Computed values

When C2 Cl3 O2 Pt2 (Cm) (compare: mixture) is calculated with LDA against the same mixture, the energy in LDA above the mixture of its competing phases is 150 meV per atom.
We ran GGA-PBE on ZnWO4 (P6422) and found that its net moment is 0.00 μB per atom.